Simulation summary

formula  case  method  remark  d_min(Mo–Mo) [Å]  largest bond length d(Mo–Mo) [Å]  Mo–Cl bond length to the adsorbate [Å]  Mo–Mo bond length to the adsorbate [Å]
bare Mo(110)  surface Mo atom (bonded to 10 Mo, and to Cl and Mo of the adsorbate; 0.1 Å above the adsorbate-free surface's top heavy atom; one of 2 alike) beside the adsorbed product of the step MoCl3* → MoCl2* + Cl* (earlier: MoCl5 dissociates at its bond to Cl, then the fragment gives Cl to the face), coverage 0.89 per nm²  r²SCAN+rVV10  the product may have lower forms  2.62  3.25  2.57  3.07